First-principles data

Crystal & Space group & Case & Theory & Remark & Result \\
\hline
NaSrAs & F-43m & neutral Sr vacancy, 24-atom cell & BEEF-vdW & - & calculated largest energy gap near the Fermi level 1.076 eV; calculated energy gap between occupied and unoccupied states 0.000 eV \\
I1 Sc1 Te1 & - & substitutional P on the Te site in a sheet, 1 in every 12 substituted & DFT (r2SCAN) & doubtful & vacuum work function 5.81 eV \\
Cl6 Mg1 Mn1 Rb1 & C2 & - & hybrid DFT (HSE06) & - & a-axis lattice constant 6.598 Å; cell parameter along the b axis 10.78 Å; lattice parameter c 7.415 Å; D_calc 2.379 g cm⁻³; avg. NN distance rNN 2.447 Å; lattice angle β of the conventional cell 92.25 deg \\
Ba1 Cu1 Mg1 & P4/nmm & (100) facet, 10.8-Å-thick slab & vdW-DF-C09 & doubtful: it includes the strain energy of another functional's geometry & surface energy per unit area 0.94 J/m² \\
BiInMn2O6 & R3 & As substituting for Bi, 1 in 4 & vdW-DF-C09 & - & calculated energy gap between occupied and unoccupied states 0.036 eV \\
Al2 Lu1 Ni1 & Cmcm & (001) facet, 10.2-Å-thick slab & MACE-MPA-0 (machine-learned potential) & - & surface energy per unit area 1.69 J/m² \\
Y3GeTe2 & Immm & - & PET-OMat-S (machine-learned potential) & - & polycrystalline shear modulus in the Voigt-Reuss-Hill approximation 32.43 GPa; E_VRH 82.27 GPa; VRH Poisson's ratio 0.269; longitudinal wave velocity of the polycrystalline aggregate 4.196 km s⁻¹; transverse elastic wave velocity in the polycrystal 2.360 km s⁻¹; Debye characteristic temperature from elastic data 256.7 K \\
Al5 Ga1 N4 P2 & P3m1 & neutral vacant N site (site 2 of 4), supercell size: 36 atoms & r2SCAN+rVV10 & doubtful & total magnetic moment per cell 0.463 μB; maximum local spin moment 0.020 μB \\
6H hexagonal perovskite Ba3SrTa2O9 & - & neutral Sr on the Ta site, supercell size: 30 atoms & DFT (PBEsol) & - & total magnetic moment per cell 3 μB; maximum local spin moment 0.536 μB \\
Ti3CN2 & Cmcm & - & r2SCAN+rVV10 & - & E_f -1.74 eV/atom \\
Ag2 S3 Sc2 Se5 Ti2 & Cm & - & PET-OMAD-S (machine-learned potential) & - & polycrystalline shear modulus in the Voigt-Reuss-Hill approximation 18.89 GPa; E_VRH 51.94 GPa; highest zone-center phonon frequency of the computed cell 346.0 cm-1; mixing energy relative to ScAgTiS4 and ScAgTiSe4 in the Imma structure 8.407 meV/atom; VRH Poisson's ratio 0.375; longitudinal wave velocity of the polycrystalline aggregate 4.391 km s⁻¹ \\
H4 Pt1 Sr1 & Immm & (001) facet, 3.5-Å-thick slab & hybrid DFT (HSE06) & - & calculated E_gap 2.66 eV \\